Within DFT-HSE06, As2GaNa3 (Ibam) is found to have a theoretical bandgap of 1.47 eV.
Within DFT-HSE06, Cl6MnSnV (P-31c) is found to have a theoretical bandgap of 3.26 eV.
Br4Cl2OsTl2 (C2/m) was studied in r2SCAN+rVV10, where its theoretical bandgap equals 0.43 eV.
Cd2Hg2Se5Zn (I-4m2) was studied in DFT-HSE06, where its theoretical bandgap equals 0.78 eV.
Within DFT-HSE06, ordered Cs0.5K0.5Cl3 (P2/m) is found to have a theoretical bandgap of 3.64 eV.
BaLa(BO3)2 (C2/c) was studied in DFT-HSE06, where its theoretical bandgap equals 0.00 eV.
Within DFT-HSE06, Cu2F7Li3 (Cmc2_1) is found to have a theoretical bandgap of 4.61 eV.
F2K5O4Tc (Amm2) was studied in DFT-HSE06, where its theoretical bandgap equals 2.65 eV.
Br6I2PdRb (P1) was studied in r2SCAN+rVV10, where its theoretical bandgap equals 0.36 eV.
Within GW (G₀W₀@r2SCAN), CF2Ho2 (P-3m1) (remark: 4f levels left out) is found to have a theoretical bandgap of 2.22 eV.
ordered Rh2As0.5P0.5 (R-3m) was studied in DFT-r2SCAN, where its theoretical bandgap equals 0.00 eV.
Be2H2PRb (Cmcm) was studied in DFT-HSE06, where its theoretical bandgap equals 3.28 eV.
C6H4O4N2·2H2O (P-1) was studied in DFT-HSE06, where its theoretical bandgap equals 3.91 eV.
Y2ScAl2 (Immm) was studied in DFT-r2SCAN, where its theoretical bandgap equals 0.00 eV.
Cl6PdSe2 (C2/c) was studied in DFT-HSE06, where its theoretical bandgap equals 2.59 eV.
Co2TaZr2 (Immm) was studied in DFT-r2SCAN, where its theoretical bandgap equals 0.00 eV.
Within DFT-HSE06, C6H8CaN2O8S2 (P-1) is found to have a theoretical bandgap of 3.54 eV.
C4H4Br2CuN8O6 (P2_1/c) was studied in DFT-HSE06, where its theoretical bandgap equals 3.66 eV.
Within DFT-HSE06, LaNd3O6 (R-3) (remark: 4f levels left out) is found to have a theoretical bandgap of 5.01 eV.
Within DFT-r2SCAN, Ca2Ir (C2/m) is found to have a theoretical bandgap of 0.00 eV.
O12P4Sn (C2/c) was studied in DFT-HSE06, where its theoretical bandgap equals 5.75 eV.
Within DFT-HSE06, NaBaScSi2O7 (P21/m) is found to have a theoretical bandgap of 6.39 eV.
Ca3FeO12ScSi3 (Ia-3) was studied in DFT-HSE06, where its theoretical bandgap equals 4.14 eV.
Within DFT-HSE06, Cl2F2InRb (P4/mmm) is found to have a theoretical bandgap of 4.89 eV.
Bi2In4Mg (Cmmm) was studied in DFT-HSE06, where its theoretical bandgap equals 0.00 eV.
Within r2SCAN+rVV10, Tl3RuBr6 (P21/c) is found to have a theoretical bandgap of 0.39 eV.
C2H2AgN7O4 (P2_12_12_1) was studied in DFT-HSE06, where its theoretical bandgap equals 4.07 eV.
Within DFT-r2SCAN, CaMg5Ga2 (Immm) is found to have a theoretical bandgap of 0.00 eV.
Au2Cs2Te4Zr (C222) was studied in DFT-HSE06, where its theoretical bandgap equals 1.84 eV.
CoH4La (Cmcm) was studied in DFT-HSE06, where its theoretical bandgap equals 1.42 eV.
Within DFT-HSE06, Ba2LaNbO6 (C2/m) is found to have a theoretical bandgap of 4.58 eV.
Within DFT-HSE06, Na2S2SeZr (C2/m) is found to have a theoretical bandgap of 2.53 eV.